Simulation summary

formula, symmetry, method, remark, piezoelectric modulus d34 [pC/N], piezoelectric modulus d36 [pC/N]
CoSi3P3, #4, r2SCAN, signs depend on the cell's orientation, -0.3, -0.8